First-principles data

Compound & System & Functional & Remark & Internuclear separation at closest approach for E = 300 eV [angstrom] & Internuclear separation at closest approach for E = 1000 eV [angstrom] & Internuclear separation at closest approach for E = 3000 eV [angstrom] \\
\hline
free pair of neutral chromium and bismuth atoms & lowest state identified, atoms colliding head-on, vs. initial relative kinetic energy & scalar-relativistic LDA & not checked against measurements & 0.900 & 0.658 & 0.4747 \\